DFT results

r2SCAN+SOC gives Zn (R-3m) a mean density of states in a window of roughly ±0.4 eV centred on E_F of 0.243 states/eV per atom.
Measurements on Y2O3 (Ia-3) find an electron affinity of 1.84 eV. r2SCAN+D3(BJ) predicts that hexagonal yttrium(III) oxide (10-11) (P-3m1) (11.1 Å thick) has a conduction band minimum below the vacuum level of 1.27 eV.
LDA gives Nb4Ru5Co (C2/m) (remark: doubtful: it includes the strain energy of another functional's geometry) a heat of formation of -0.18 eV/atom.
GAM predicts that an Al(Mn) center in TlCuMnSe2 (I-4m2) (1 of 5 replaced) (remark: not the ground state) has a theoretical widest DOS gap near the Fermi level E_F of 0.610 eV and a theoretical E_LUMO − E_HOMO of 0.000 eV.